Simulation summary

Cd1 Te2 [Pbca], temperature: 600, bands: hse06, carriers: holes, doping: 19 | AMSET without the carriers' screening of phonons (r2SCAN's bands fitted to HSE06's, with spin-orbit coupling) | AMSET-calculated hole mobility μ_h at 600 K: 19 cm² V⁻¹ s⁻¹ | hole mobility μ_h at 600 K along the second-highest-mobility axis (AMSET): 18 cm² V⁻¹ s⁻¹ | polar optical phonon (POP) fraction of intrinsic hole scattering at 600 K: 93 % | hole POP scattering rate at 600 K (undoped crystal): 146.1 per ps | hole mobility at p = 10¹⁹ cm⁻³ and 600 K (AMSET): 17 cm² V⁻¹ s⁻¹ | hole conductivity σ_p from AMSET (10¹⁹ holes/cm³, 600 K): 28 S/cm
In1 Li1 Ni1 Zr1 [F-43m], temperature: 600, bands: hse06, carriers: holes, doping: 19 | AMSET without the carriers' screening of phonons (r2SCAN's bands fitted to HSE06's, with spin-orbit coupling) | AMSET-calculated hole mobility μ_h at 600 K: 42 cm² V⁻¹ s⁻¹ | hole mobility μ_h at 600 K along the second-highest-mobility axis (AMSET): 42 cm² V⁻¹ s⁻¹ | polar optical phonon (POP) fraction of intrinsic hole scattering at 600 K: 92 % | hole POP scattering rate at 600 K (undoped crystal): 49.8 per ps | hole mobility at p = 10¹⁹ cm⁻³ and 600 K (AMSET): 37 cm² V⁻¹ s⁻¹ | hole conductivity σ_p from AMSET (10¹⁹ holes/cm³, 600 K): 60 S/cm
monoclinic GaTe | AMSET without the carriers' screening of phonons (r2SCAN's bands fitted to HSE06's, with spin-orbit coupling) | AMSET-calculated hole mobility μ_h at 600 K: 27 cm² V⁻¹ s⁻¹ | maximum p-type power factor at 600 K from AMSET: 12.2 μW/(cm K²) | Seebeck coefficient calculated with AMSET at 600 K and a hole concentration of 10¹⁹ cm⁻³: 387 μV K⁻¹ | peak p-type ZT at 600 K with an assumed lattice thermal conductivity: 0.54 | hole mobility μ_h at 600 K along the second-highest-mobility axis (AMSET): 24 cm² V⁻¹ s⁻¹ | hole POP scattering rate at 600 K (undoped crystal): 88.6 per ps
I2 Mg1 Sb2 [P-3m1], temperature: 600, bands: hse06, carriers: holes, doping: 19 | AMSET without the carriers' screening of phonons (r2SCAN's bands fitted to HSE06's, with spin-orbit coupling) | AMSET-calculated hole mobility μ_h at 600 K: 19 cm² V⁻¹ s⁻¹ | hole mobility μ_h at 600 K along the second-highest-mobility axis (AMSET): 20 cm² V⁻¹ s⁻¹ | polar optical phonon (POP) fraction of intrinsic hole scattering at 600 K: 78 % | hole POP scattering rate at 600 K (undoped crystal): 113.2 per ps | hole mobility at p = 10¹⁹ cm⁻³ and 600 K (AMSET): 14 cm² V⁻¹ s⁻¹ | hole conductivity σ_p from AMSET (10¹⁹ holes/cm³, 600 K): 22 S/cm
Li2CuSb [F-43m], temperature: 600, bands: hse06, carriers: holes, doping: 19 | AMSET without the carriers' screening of phonons (r2SCAN's bands fitted to HSE06's, with spin-orbit coupling) | AMSET-calculated hole mobility μ_h at 600 K: 175 cm² V⁻¹ s⁻¹ | hole mobility μ_h at 600 K along the second-highest-mobility axis (AMSET): 175 cm² V⁻¹ s⁻¹ | polar optical phonon (POP) fraction of intrinsic hole scattering at 600 K: 94 % | hole POP scattering rate at 600 K (undoped crystal): 40.2 per ps | hole mobility at p = 10¹⁹ cm⁻³ and 600 K (AMSET): 138 cm² V⁻¹ s⁻¹ | hole conductivity σ_p from AMSET (10¹⁹ holes/cm³, 600 K): 222 S/cm
PbThTe3 [Fddd], temperature: 600, bands: hse06, carriers: holes, doping: 19 | AMSET without the carriers' screening of phonons (r2SCAN's bands fitted to HSE06's, with spin-orbit coupling) | AMSET-calculated hole mobility μ_h at 600 K: 2 cm² V⁻¹ s⁻¹ | hole mobility μ_h at 600 K along the second-highest-mobility axis (AMSET): 1 cm² V⁻¹ s⁻¹ | polar optical phonon (POP) fraction of intrinsic hole scattering at 600 K: 98 % | hole POP scattering rate at 600 K (undoped crystal): 453.8 per ps | hole mobility at p = 10¹⁹ cm⁻³ and 600 K (AMSET): 1 cm² V⁻¹ s⁻¹ | hole conductivity σ_p from AMSET (10¹⁹ holes/cm³, 600 K): 2 S/cm
Pb4 Se5 Sr1 [I4/m], temperature: 600, bands: hse06, carriers: holes, doping: 19 | AMSET without the carriers' screening of phonons (r2SCAN's bands fitted to HSE06's, with spin-orbit coupling) | AMSET-calculated hole mobility μ_h at 600 K: 19 cm² V⁻¹ s⁻¹ | hole mobility μ_h at 600 K along the second-highest-mobility axis (AMSET): 13 cm² V⁻¹ s⁻¹ | polar optical phonon (POP) fraction of intrinsic hole scattering at 600 K: 97 % | hole POP scattering rate at 600 K (undoped crystal): 225.0 per ps | hole mobility at p = 10¹⁹ cm⁻³ and 600 K (AMSET): 18 cm² V⁻¹ s⁻¹ | hole conductivity σ_p from AMSET (10¹⁹ holes/cm³, 600 K): 29 S/cm
Bi1 Na1 Te2 [Fd-3m], temperature: 600, bands: hse06, carriers: holes, doping: 19 | AMSET without the carriers' screening of phonons (r2SCAN's bands fitted to HSE06's, with spin-orbit coupling) | AMSET-calculated hole mobility μ_h at 600 K: 3 cm² V⁻¹ s⁻¹ | hole mobility μ_h at 600 K along the second-highest-mobility axis (AMSET): 3 cm² V⁻¹ s⁻¹ | polar optical phonon (POP) fraction of intrinsic hole scattering at 600 K: 97 % | hole POP scattering rate at 600 K (undoped crystal): 388.2 per ps | hole mobility at p = 10¹⁹ cm⁻³ and 600 K (AMSET): 3 cm² V⁻¹ s⁻¹ | hole conductivity σ_p from AMSET (10¹⁹ holes/cm³, 600 K): 5 S/cm
In4 S3 [Pnnm], temperature: 600, bands: hse06, carriers: holes, doping: 19 | AMSET without the carriers' screening of phonons (r2SCAN's bands fitted to HSE06's, with spin-orbit coupling) | AMSET-calculated hole mobility μ_h at 600 K: 10 cm² V⁻¹ s⁻¹ | hole mobility μ_h at 600 K along the second-highest-mobility axis (AMSET): 11 cm² V⁻¹ s⁻¹ | polar optical phonon (POP) fraction of intrinsic hole scattering at 600 K: 95 % | hole POP scattering rate at 600 K (undoped crystal): 234.5 per ps | hole mobility at p = 10¹⁹ cm⁻³ and 600 K (AMSET): 10 cm² V⁻¹ s⁻¹ | hole conductivity σ_p from AMSET (10¹⁹ holes/cm³, 600 K): 16 S/cm
ordered Cd0.5Zn0.5O [P3m1] | AMSET without the carriers' screening of phonons (r2SCAN's bands fitted to HSE06's, with spin-orbit coupling) | AMSET-calculated hole mobility μ_h at 600 K: 3 cm² V⁻¹ s⁻¹ | maximum p-type power factor at 600 K from AMSET: 8.3 μW/(cm K²) | Seebeck coefficient calculated with AMSET at 600 K and a hole concentration of 10¹⁹ cm⁻³: 524 μV K⁻¹ | peak p-type ZT at 600 K with an assumed lattice thermal conductivity: 0.36 | hole mobility μ_h at 600 K along the second-highest-mobility axis (AMSET): 3 cm² V⁻¹ s⁻¹ | hole POP scattering rate at 600 K (undoped crystal): 250.1 per ps
Au1 Cu2 Se4 V1 [P-42m], temperature: 600, bands: hse06, carriers: holes, doping: 19 | AMSET without the carriers' screening of phonons (r2SCAN's bands fitted to HSE06's, with spin-orbit coupling) | AMSET-calculated hole mobility μ_h at 600 K: 74 cm² V⁻¹ s⁻¹ | hole mobility μ_h at 600 K along the second-highest-mobility axis (AMSET): 54 cm² V⁻¹ s⁻¹ | polar optical phonon (POP) fraction of intrinsic hole scattering at 600 K: 89 % | hole POP scattering rate at 600 K (undoped crystal): 31.2 per ps | hole mobility at p = 10¹⁹ cm⁻³ and 600 K (AMSET): 45 cm² V⁻¹ s⁻¹ | hole conductivity σ_p from AMSET (10¹⁹ holes/cm³, 600 K): 72 S/cm
Bi2 Nb3 Te5 [I-43m], temperature: 600, bands: hse06, carriers: holes, doping: 19 | AMSET without the carriers' screening of phonons (r2SCAN's bands fitted to HSE06's, with spin-orbit coupling) | AMSET-calculated hole mobility μ_h at 600 K: 93 cm² V⁻¹ s⁻¹ | hole mobility μ_h at 600 K along the second-highest-mobility axis (AMSET): 93 cm² V⁻¹ s⁻¹ | polar optical phonon (POP) fraction of intrinsic hole scattering at 600 K: 93 % | hole POP scattering rate at 600 K (undoped crystal): 16.6 per ps | hole mobility at p = 10¹⁹ cm⁻³ and 600 K (AMSET): 70 cm² V⁻¹ s⁻¹ | hole conductivity σ_p from AMSET (10¹⁹ holes/cm³, 600 K): 112 S/cm
MgZnSb2 [Pca21], temperature: 600, bands: hse06, carriers: holes, doping: 19 | AMSET without the carriers' screening of phonons (r2SCAN's bands fitted to HSE06's, with spin-orbit coupling) | AMSET-calculated hole mobility μ_h at 600 K: 83 cm² V⁻¹ s⁻¹ | hole mobility μ_h at 600 K along the second-highest-mobility axis (AMSET): 55 cm² V⁻¹ s⁻¹ | polar optical phonon (POP) fraction of intrinsic hole scattering at 600 K: 95 % | hole POP scattering rate at 600 K (undoped crystal): 58.5 per ps | hole mobility at p = 10¹⁹ cm⁻³ and 600 K (AMSET): 71 cm² V⁻¹ s⁻¹ | hole conductivity σ_p from AMSET (10¹⁹ holes/cm³, 600 K): 114 S/cm
Zn2AuInTe4 [I-42m], temperature: 600, bands: hse06, carriers: holes, doping: 19 | AMSET without the carriers' screening of phonons (r2SCAN's bands fitted to HSE06's, with spin-orbit coupling) | AMSET-calculated hole mobility μ_h at 600 K: 51 cm² V⁻¹ s⁻¹ | hole mobility μ_h at 600 K along the second-highest-mobility axis (AMSET): 54 cm² V⁻¹ s⁻¹ | polar optical phonon (POP) fraction of intrinsic hole scattering at 600 K: 95 % | hole POP scattering rate at 600 K (undoped crystal): 64.6 per ps | hole mobility at p = 10¹⁹ cm⁻³ and 600 K (AMSET): 43 cm² V⁻¹ s⁻¹ | hole conductivity σ_p from AMSET (10¹⁹ holes/cm³, 600 K): 68 S/cm
Bi2 Ta3 Te5 [I-43m], temperature: 600, bands: hse06, carriers: holes, doping: 19 | AMSET without the carriers' screening of phonons (r2SCAN's bands fitted to HSE06's, with spin-orbit coupling) | AMSET-calculated hole mobility μ_h at 600 K: 124 cm² V⁻¹ s⁻¹ | hole mobility μ_h at 600 K along the second-highest-mobility axis (AMSET): 124 cm² V⁻¹ s⁻¹ | polar optical phonon (POP) fraction of intrinsic hole scattering at 600 K: 91 % | hole POP scattering rate at 600 K (undoped crystal): 13.2 per ps | hole mobility at p = 10¹⁹ cm⁻³ and 600 K (AMSET): 90 cm² V⁻¹ s⁻¹ | hole conductivity σ_p from AMSET (10¹⁹ holes/cm³, 600 K): 145 S/cm
ordered Mg0.25Cd0.75Sb [Pc], temperature: 600, bands: hse06, carriers: holes, doping: 19 | AMSET without the carriers' screening of phonons (r2SCAN's bands fitted to HSE06's, with spin-orbit coupling) | AMSET-calculated hole mobility μ_h at 600 K: 105 cm² V⁻¹ s⁻¹ | hole mobility μ_h at 600 K along the second-highest-mobility axis (AMSET): 56 cm² V⁻¹ s⁻¹ | polar optical phonon (POP) fraction of intrinsic hole scattering at 600 K: 98 % | hole POP scattering rate at 600 K (undoped crystal): 53.7 per ps | hole mobility at p = 10¹⁹ cm⁻³ and 600 K (AMSET): 89 cm² V⁻¹ s⁻¹ | hole conductivity σ_p from AMSET (10¹⁹ holes/cm³, 600 K): 142 S/cm